First-principles data

formula & space group & theory & DOS within ~0.4 eV of EF [states/eV per atom] \\
\hline
Sr2Pd3Ge & R-3m & PBEsol & 0.429 \\